Computed values

## Hf<sub>3</sub>Ti<sub>2</sub>C<sub>2</sub>N<sub>3</sub> (space group R-3m), neutral C monovacancy, 40 atoms per supercell
GGA-PBEsol results
mean density of states in a window of roughly ±0.4 eV centred on E<sub>F</sub>: 0.315 states/eV per atom

## Mn<sub>2</sub>Fe<sub>2</sub>Co<sub>3</sub>Ni<sub>9</sub> (space group Pmm2)
r²SCAN+rVV10 results
mean density of states in a window of roughly ±0.4 eV centred on E<sub>F</sub>: 0.555 states/eV per atom
spin polarization ratio near the Fermi energy: -42.60 %
largest local magnetic moment (spin contribution): 3.525 Bohr magnetons

## TiMo2Al (space group F-43m), Ni substituting for Al, 1 in 16
r²SCAN+rVV10 results
mean density of states in a window of roughly ±0.4 eV centred on E<sub>F</sub>: 0.776 states/eV per atom

## Ca3LaInSnGe4 (space group Pm)
BEEF-vdW results
mean density of states in a window of roughly ±0.4 eV centred on E<sub>F</sub>: 0.434 states/eV per atom
ΔH<sub>mix</sub> relative to La<sub>4</sub>InSnGe<sub>4</sub> (P4/m) and Ca<sub>4</sub>InSnGe<sub>4</sub> (P4/m): -6.994 meV atom⁻¹

## MgYPd<sub>2</sub> (space group P4/mmm), Pb-for-Mg substitution, sublattice concentration 1/8
GGA-PBEsol results
mean density of states in a window of roughly ±0.4 eV centred on E<sub>F</sub>: 0.437 states/eV per atom

## Ca<sub>2</sub>Pt<sub>7</sub>CuP<sub>3</sub> (space group I-4m2), neutral P monovacancy (5-fold site), 26 atoms per supercell
SOGGA results
remark: doubtful: the cell's symmetry or starting geometry may have kept it from a lower structure
mean density of states in a window of roughly ±0.4 eV centred on E<sub>F</sub>: 0.540 states/eV per atom

## Ti2NbAl9 (space group I4/mmm), Sc substituting for Ti, 1 in 8
TM results
mean density of states in a window of roughly ±0.4 eV centred on E<sub>F</sub>: 0.372 states/eV per atom

## FePd<sub>7</sub> (space group I4/mmm), neutral Fe on the Pd site (next to 4 Fe and 8 Pd), 32 atoms per supercell
BEEF-vdW results
mean density of states in a window of roughly ±0.4 eV centred on E<sub>F</sub>: 1.028 states/eV per atom
spin polarization ratio near the Fermi energy: -26.00 %
net spin magnetic moment per cell: 23.9 Bohr magnetons
largest local magnetic moment (spin contribution): 3.223 Bohr magnetons

## Mg<sub>9</sub>LaRh<sub>3</sub> (space group P-1), neutral Mg monovacancy (next to 1 La, 6 Mg and 3 Rh), 26 atoms per supercell
HSEsol results
mean density of states in a window of roughly ±0.4 eV centred on E<sub>F</sub>: 0.422 states/eV per atom

## Sr<sub>5</sub>Ga<sub>9</sub> (space group R-3m), K-for-Sr substitution (16-fold site), sublattice concentration 1/10
GGA-PBEsol results
mean density of states in a window of roughly ±0.4 eV centred on E<sub>F</sub>: 0.413 states/eV per atom

## rock-salt TiC (space group Fm-3m), Lu substituting for Ti, 1 in 16
optB86b-vdW results
mean density of states in a window of roughly ±0.4 eV centred on E<sub>F</sub>: 0.168 states/eV per atom

## AgSb3Te4 (space group I4/mmm)
r²SCAN results
mean density of states in a window of roughly ±0.4 eV centred on E<sub>F</sub>: 0.447 states/eV per atom